Simulation summary

Within r2SCAN, the (001) surface of Pt (Fm-3m) (21.8 Å film) is found to have an average DOS within approximately ±0.2 eV of the Fermi level of 1.818 states/eV per atom.